Simulation summary

## Al(111) with 0.9 Cl/nm² on the terrace, etch step *AlCl + *Cl → AlCl2(g) (the Al is an adatom, and takes Cl from the terrace), surface area of 1.10 nm² per cell
r2SCAN+rVV10 results
remark: the saddle may be that of another motion
zero-point-energy contribution to the activation barrier: 0.00 eV

## Ge(110) surface covered with adsorbed hydrogen, reaction SnCl2(g) + H* → SnHCl2* (insertion in a surface bond) at a surface Ge atom, A = 1.36 nm² per surface cell
r2SCAN+rVV10 results
ZPE(TS) − ZPE(adsorbed state): -0.04 eV
ZPE correction to the transition state energy, referenced to the separated reactants: -0.04 eV
ZPE correction to the adsorption energy of the unreacted adsorbed state: 0.01 eV
ZPE contribution to the overall reaction energy, from the separated reactants to the product: 0.02 eV